TASK on r²SCAN geometries predicts that InGaZnO4 (R3m) with Sb on 11.1% of the Zn sites (1.4×10²¹ cm⁻³) (crystal with Ga and Zn in separate layers, periodic array of neutral dopants, at the undoped r2SCAN lattice, site symmetry m, no spin-orbit coupling) (remark: not checked against measurements; another form is close in energy, and other methods may prefer it) has a doped-to-undoped band velocity ratio at the Fermi surface, corrected for supercell band folding of 0.91, a spectral weight of the unfolded band at the Fermi surface of 83 %, an antimony admixture in the band at the Fermi energy of 3.7 % and a wavefunction weight of the undoped band on the replaced atom at k_F of 0.8 %.
LAK on r²SCAN geometries predicts that the F-43m GaSb host with germanium incorporated at 3.12% of the gallium lattice positions (5.5×10²⁰ cm⁻³) (periodic dopant array, charge state q = 0, cell fixed to the undoped r2SCAN+rVV10 lattice, no SOC) (remark: not checked against measurements) has a penetration of the Fermi level into the rigid conduction band of the undoped host filled with as many electrons of 0.464 eV and a N(E_F) of the undoped host with rigid bands filled to the same electron concentration of 3.2e+21 per eV per cm³.
LAK on r²SCAN geometries gives an In atom (bonded to 4 O; 3.81 Å from the defect) at an O vacancy holding one H (charge -1; as H on metal; the missing O was bonded to 3 Ga; nearest metals Ga at 1.5 Å, Ga at 2.1 Å, Ga at 2.4 Å, Ga at 3.7 Å and Ga at 3.8 Å) in amorphous In-Ga-Zn oxide (In:Ga:Zn = 1:4:1) (remark: such values missed their lab check, which had only other elements; a learned potential made the glass; metals trap two of the electrons, and in HSE06 such forms are almost never as stable as charge +1) an indium-115 quadrupolar coupling C_Q of 167 MHz.
collision-limit rate theory on CCSD(T)//ωB97X-D3(BJ) predicts that the vapor-phase ligand metathesis of AlF3 with GeH4 giving AlHF2 and GeH3F (remark: not checked against measurements; no saddle was found, and the real rate may be far lower) has an upper-bound log₁₀[k_∞(100 °C)/(cm³ molec⁻¹ s⁻¹)] of -25.0, an upper-bound log₁₀[k_∞(200 °C)/(cm³ molec⁻¹ s⁻¹)] of -21.4, an upper-bound log₁₀[k_∞(300 °C)/(cm³ molec⁻¹ s⁻¹)] of -19.1 and an upper-bound log₁₀[k_∞(400 °C)/(cm³ molec⁻¹ s⁻¹)] of -17.4.